Calculated properties

[PBEsol ΔSCF on r²SCAN+rVV10 geometries] pristine monoclinic HfO2(-111), I atom (in I3Si; bonded to Si) of reacted SiI4 (split into I3Si (on Hf and O) and I (on Hf)), at a coverage of 0.76/nm² (remark: not checked against measurements; other products may be lower): I 3d5/2 XPS chemical shift referenced to the I atom bonded to Si in the free SiI4 molecule = -0.60 eV